At the PBEsol+DMFT level, tetragonal BaRuAs [P4/nmm, tetragonal] shows a max. long-lived d moment (PM state) of 0.075 μ_B, a largest instantaneous d-shell moment m<sub>inst</sub> of 1.452 μ_B and a quasiparticle mass enhancement of 1.061.
At the HSE06+D3(BJ) level, trigonal HfSn<sub>3</sub>S<sub>3</sub>Se<sub>5</sub> [P3m1, trigonal] shows a calculated minimum vertical band gap of 1.490 eV, a harmonic average of the effective mass of holes over crystal directions of 0.570 m_e, a VRH shear modulus G of 26.55 GPa, a Young's modulus E in the Hill approximation of 65.74 GPa, a single-crystal elastic constant C11 of 132.7 GPa and a single-crystal elastic constant C12 of 32.74 GPa.